| Compound | Symmetry | Case | Method | Remark | Result |
|---|---|---|---|---|---|
| SrOs2O6 | P63/mcm | - | PBEsol+U | - | V/N 13.9 Å³ per atom |
| Be2Zn5S7 | R3m, No. 160 | - | DFT-PBEsol | - | m_h* (harmonic average over directions) 0.513 m₀ |
| GaAl2BN4 | Imm2, No. 44 | - | DFT-r2SCAN | - | electron effective mass 0.31 m₀ |
| Sr5CaLi4 | P4/mmm, No. 123 | - | PET-OMat-S (machine-learned potential) | - | formation enthalpy 0.03 eV atom⁻¹ |
| BaAl2TiO6 | P4/mmm, No. 123 | lattice fixed to that of BaAl2HfO6 | PBEsol+DMFT | - | theoretical E_gap 1.02 eV |
| LiNbIrAl | P-43m, No. 215 | - | SevenNet-0 (machine-learned potential) | - | formation enthalpy -0.38 eV atom⁻¹ |
| RuNi6Ag3 | P3m1, No. 156 | - | MACE-MPA-0 (machine-learned potential) | - | elastic modulus C44 35.29 GPa; Poisson's ratio from the Hill-averaged bulk and shear moduli 0.340; longitudinal sound speed in the polycrystalline material 4.807 km/s; isotropic aggregate V_S 2.365 km/s; Θ_D (elastic) 332.8 K |
| Mo10B4AsP | I422, No. 97 | ε_[100] = +1%, uniaxial | DFT-HSE06 | - | D(E) averaged from about 0.4 eV below to about 0.4 eV above E_F 0.530 states/eV per atom; elastic strain energy 1.350 meV/atom; axial stress under uniaxial loading (tensile positive) 3.324 GPa |
| Rh2CoAs | I4/mmm, No. 139 | lattice fixed to that of Rh2CoSb | DFT-PBEsol | - | mean nearest-neighbor separation 2.684 Å; average distance from the As site to its 12 nearest neighbors 2.720 Å |
| PtNi3Cu3Al | R3m | - | DFT-PBEsol | - | theoretical E_gap 0.00 eV |
| Fe4Co8SiGe3 | Pm-3m | - | DFT-PBEsol | - | total magnetic moment per atom 1.31 Bohr magnetons per atom |
| SrCd5 | F-43m, No. 216 | - | DFT-r2SCAN | - | D(E) averaged from about 0.2 eV below to about 0.2 eV above E_F 0.398 states/eV per atom; elastic modulus C11 27.57 GPa; elastic modulus C12 47.71 GPa; elastic modulus C44 8.32 GPa |
| α-Hg2MoO4 | - | - | DFT-PBEsol | - | V/N 16.1 Å³ per atom |
| Co2Pt2Cu3 | C2/m | - | HSE03 | - | total magnetic moment per atom 0.68 Bohr magnetons per atom |
| IrPt | I4_1/amd, No. 141 | - | MS-B86bl | - | V/N 14.4 Å³ per atom |
| Hf2InN | R-3m, No. 166 | - | DFT-HSE06 | - | D(E) averaged from about 0.2 eV below to about 0.2 eV above E_F 0.290 states/eV per atom |
| K4F3Br | Pmmm | - | vdW-DF-cx | - | electron effective mass 0.50 m₀ |
| PdSi3P4 | I-42m, No. 121 | - | SCAN | - | theoretical E_gap 0.49 eV |
| Li2C2N2SeS | P1, No. 1 | P1 site ordering, fraction of unlike pairs = 67% | r2SCANh | doubtful: it includes the strain energy of another functional's geometry | energy relative to the Pm ordering -0.410 meV/atom |
| Mg3Pt2In2 | R-3m, No. 166 | lattice fixed to that of Mg3Ni2In2 | DFT-r2SCAN | - | K_0 139 GPa |
| C6H4F8N2O6 | P-1 | -1% uniaxial strain along [100] | r2SCAN+rVV10 | - | theoretical lowest direct band-gap energy E_dir 4.822 eV |
| Rh3Pt4 | Immm, No. 71 | at 8 GPa | SevenNet-l3i5 (machine-learned potential) | - | V/N 14.7 Å³ per atom |
| Gd9ZnGa2 | Cmmm, No. 65 | - | HISS | - | theoretical E_gap 0.00 eV |
| LaCuS2 | P6_3/mmc, No. 194 | - | DFT-PBEsol | - | optical transition energy (median) 5.260 eV |